DFT results

r2SCAN meta-GGA run on amorphous InGaZnO4, Zn atom (bonded to 5 O; 3.88 Å from the defect) at an O vacancy holding one H (charge -1; as H on metal; the missing O was bonded to 1 In, 1 Ga and 2 Zn; nearest metals Ga at 1.7 Å, Zn at 2.0 Å, Zn at 2.4 Å, In at 3.1 Å and Ga at 3.2 Å) (remark: such values missed their lab check; a learned potential made the glass; it may ionize in a larger cell; metals trap two of the electrons, and in HSE06 such forms are almost never as stable as charge +1) finished: ⁶⁷Zn NMR quadrupolar coupling parameter C_Q = 8.7 MHz, asymmetry parameter η of the electric field gradient tensor = 0.74